With r²SCAN, we obtain for a Ga atom (bonded to 4 O; to 5 O without the defect; 2.44 Å from the defect) at an O vacancy (charge +2; the missing O was bonded to 1 In and 2 Ga; nearest metals Ga at 2.4 Å, Zn at 2.7 Å, Ga at 2.7 Å, In at 2.8 Å and Zn at 2.8 Å) in InGaZnO4 (amorphous, quench rate = 3 K/ps) (remark: not checked against measurements; a learned potential made the glass; without the cell's charged background, about 0.2 eV higher per unit of positive charge; with the core hole its sign may differ) an initial-state Ga 1s binding-energy shift (relative to its element's mean in the defect-free film) of 0.47 eV and an initial-state Ga 1s binding-energy shift (relative to the same atom without the defect) of 0.22 eV.